Within transition-state theory on HSE06-D3(BJ)//r²SCAN+rVV10, the reaction O-H* + RuCpEt(CO)2 → O-Ru(C5H5)(CO)2* + C2H6 (RuCpEt(CO)2 = dicarbonyl(cyclopentadienyl)(ethyl)ruthenium) at a full inhibitor layer of (dimethylamino)trimethylsilane (bound by SiMe3(NMe2) + H* → SiC3H9* + C2H7N; 0.7 per nm²) on SiOCH model surface of methylated a-SiO2 (2.8 Si-CH3/nm², 1.4 OH/nm²) (1.45 nm² surface unit cell, gas-phase pressure of 10 Pa) (remark: not checked against measurements; a higher saddle may lie on the way; an unconfirmed saddle; one patch of a glass that a learned potential made; the slab may have a lower form; with estimated vibrations) is found to have a decadic logarithm of the rate coefficient in s⁻¹ for reaction out of the adsorbed state at 250 °C of -15.2.
Within transition-state theory on optB88-vdW//r²SCAN+rVV10, the reaction O-H* + Hf(MeCp)2Me2 → O-Hf(MeCp)2Me* + CH4 (Hf(MeCp)2Me2 = dimethylbis(methylcyclopentadienyl)hafnium) at a full inhibitor layer of aniline (bound by aniline + OH* → C6H6N* + H2O; 4.2 per nm²) on amorphous HfO2 with 6.7×10¹⁴ OH/cm² (1.19 nm² surface unit cell, gas-phase pressure of 10 Pa) (remark: not checked against measurements; crowded by its periodic images; from a constrained structure, not a true saddle; one patch of a glass that a learned potential made; with estimated vibrations) is found to have a decadic logarithm of the rate coefficient in s⁻¹ for reaction out of the adsorbed state at 250 °C of -37.7.
The reaction Hf(OtBu)4 → Hf(OtBu)3* + OtBu* (Hf(OtBu)4 = tetrakis(tert-butoxo)hafnium) at a full inhibitor layer of trimethoxy(propyl)silane (bound by Si(nPr)(OMe)3 → SiC6H15O3* + ½ H2; 1.9 per nm²), less one molecule per cell, on Ru(0001) (clean surface) (1.57 nm² surface unit cell, gas-phase pressure of 10 Pa) was studied in transition-state theory on optB88-vdW//r²SCAN+rVV10 (remark: not checked against measurements; with estimated vibrations), where its decadic logarithm of the rate coefficient in s⁻¹ for reaction out of the adsorbed state at 250 °C equals -10.0.
Within transition-state theory on optB88-vdW//r²SCAN+rVV10, the reaction [C5H7O2]* + Mo(cht)(CO)3 → [C5H7O2]Mo(cht)(CO)2* + CO (Mo(cht)(CO)3 = tricarbonyl(cycloheptatriene)molybdenum) at a full inhibitor layer of acetylacetone (enol) (bound by Hacac → C5H7O2* + ½ H2; 2.7 per nm²) on bare W(110) (1.48 nm² cell, gas at 10 Pa) (remark: not checked against measurements; a spectator ligand has slipped on or left its metal; from a constrained structure, not a true saddle; with estimated vibrations) is found to have a decadic logarithm of the rate coefficient in s⁻¹ for reaction out of the adsorbed state at 250 °C of -13.2.
Within transition-state theory on HSE06-D3(BJ)//r²SCAN+rVV10, the reaction RuO4 → RuO4* (in which the surface's Si-N bond parts) at a full inhibitor layer of 1,2,4-triazole (bound by triazole + NH2* → C2H2N3* + NH3; 3.4 per nm²) on a-Si3N4 with 4.3 NH2/nm² and 4.3 NH/nm² (1.16 nm² surface unit cell, gas-phase pressure of 10 Pa) (remark: not checked against measurements; a structure isn't fully relaxed; from a constrained structure, not a true saddle; its edge-sharing tetrahedra may be unusually reactive; one patch of a glass that a learned potential made; the slab has a lower form; with estimated vibrations) is found to have a decadic logarithm of the rate coefficient in s⁻¹ for reaction out of the adsorbed state at 250 °C of -14.9.
Within transition-state theory on rev-vdW-DF2//r²SCAN+rVV10, the reaction [C5H7O2]* + Ru(chd)(CO)3 → [C5H7O2]Ru(chd)(CO)2* + CO (Ru(chd)(CO)3 = tricarbonyl(1,3-cyclohexadiene)ruthenium) at a full inhibitor layer of acetylacetone (enol) (bound by Hacac → C5H7O2* + ½ H2; 3.4 per nm²), less one molecule per cell, on clean (100) surface of TiN (1.78 nm² surface unit cell, gas-phase pressure of 10 Pa) (remark: not checked against measurements; from a constrained structure, not a true saddle; its electronic state is in doubt; with estimated vibrations) is found to have a decadic logarithm of the rate coefficient in s⁻¹ for reaction out of the adsorbed state at 250 °C of -11.8.
The reaction MoO2Br2 → MoO2Br* + Br* on amorphous Al2O3 with 7.2×10¹⁴ OH/cm² (1.11 nm² surface unit cell, gas-phase pressure of 10 Pa) was studied in transition-state theory on rev-vdW-DF2//r²SCAN+rVV10 (remark: this method missed its lab check on sticking probabilities; includes a surface proton's move; one patch of a glass that a learned potential made; other bonds change too; the slab has a lower form; with estimated vibrations), where its decadic logarithm of the rate coefficient in s⁻¹ for reaction out of the adsorbed state at 250 °C equals 1.8.
The reaction Ru(EtCp)2 → Ru(EtCp)* + EtCp* (Ru(EtCp)2 = bis(ethylcyclopentadienyl)ruthenium) on amorphous InGaZnO4 with 6.9×10¹⁴ OH/cm² (1.16 nm² surface unit cell, gas-phase pressure of 10 Pa) was studied in transition-state theory on HSE06-D3(BJ)//r²SCAN+rVV10 (remark: r2SCAN+rVV10 missed its lab check on sticking probabilities; crowded by its periodic images; one patch of a glass that a learned potential made; the saddle covers only part of the step; the slab has a lower form; with estimated vibrations), where its decadic logarithm of the rate coefficient in s⁻¹ for reaction out of the adsorbed state at 250 °C equals -11.0.